First-principles data

[r2SCAN] Li2CuW2O8 (space group No. 2): separation of the two highest valence bands in the VBM spin channel = 0.11 eV